Simulation summary

Task: estimate the DFT-HSE06 result for In substituting for Zn (site 3 of 4) in Zn6SSe5 (Pmm2) (1 in 24).
Answer: substitutional energy 2.0 eV

Task: estimate the DFT-HSE06 result for the (110) surface of BaCd2 (Imma) (11.0 Å film).
Answer: theoretical Eg 0.0 eV

Q: What does DFT-PBEsol give for a Se dopant on a Br site (Se_Br) in Cu2BeBr4 (I-42m, no. 121) (substituted fraction x = 1/20)?
A: The theoretical largest energy gap near the Fermi level is 1.838 eV and the theoretical occupied-unoccupied gap is 0.000 eV.

Q: What does DFT (LDA) give for a Lu dopant on a La site (Lu_La) (8-fold site) in X1-La2SiO5 (substituted fraction x = 1/8) (remark: doubtful: it includes the strain energy of another functional's geometry)?
A: The substitutional energy is 0.6 eV.

Q: What does HSE12 give for Mn4Co3Ni (I4/mmm)?
A: The D(E) averaged from about 0.2 eV below to about 0.2 eV above EF is 0.509 states/eV per atom, the DOS spin polarization near EF is -70.79 % and the maximum site-projected spin moment is 3.706 Bohr magnetons.

Q: What does DFT-PBEsol give for a Li dopant on a Cu site (Li_Cu) (next to 10 Cu and 2 Ni) in Cu8Ni (I4/mmm, no. 139) (substituted fraction x = 1/24)?
A: The D(E) averaged from about 0.4 eV below to about 0.4 eV above EF is 0.372 states/eV per atom.

Q: What does DFT-PBEsol give for Ru substituting for Fe in FeGa3 (P42/mnm) (1 in 8)?
A: The theoretical largest energy gap near the Fermi level is 0.304 eV and the theoretical occupied-unoccupied gap is 0.304 eV.

Task: estimate the DFT-r2SCAN result for an In dopant on a vanadium site (In_V) in layered perovskite VSr2O4 (substituted fraction x = 1/5) (remark: doubtful: the average over energy may be far from the value at the Fermi level itself, and can even change the other way).
Answer: D(E) averaged from about 0.4 eV below to about 0.4 eV above EF 0.185 states/eV per atom